Computed values

the reaction CHCHO* → C2H2* + O* on Ni(111); rev-vdW-DF2; C-O distance in the transition state (breaking bond) 1.77 Å; magnitude of the transition state's imaginary frequency (rigid slab) 421 cm-1; net Bader charge on the adsorbate in the transition state -1.10 e; zero-point correction to the forward barrier -0.07 eV